DFT results

YRh3 [P63/mmc] by r2SCAN+rVV10 -> ΔH_f -0.58 eV/atom